Calculated properties

When the encounter complex in the gas-phase protolytic reaction of ReCl5 with HCOOH yielding Re(HCOO)Cl4 and HCl (triplet spin state) is calculated with ωB97X-V, the interatomic distance R(Re-Cl) for the bond cleaved during the reaction is 2.40 Å, the Mayer bond index of the Re-Cl bond that the reaction cleaves is 0.80, the interatomic distance R(H-O) for the bond cleaved during the reaction is 1.01 Å, the Mayer bond index of the H-O bond that the reaction cleaves is 0.84, the d(Re–O) for the bond formed by the reaction is 2.19 Å and the Mayer bond order of the Re–O bond formed in the reaction is 0.37.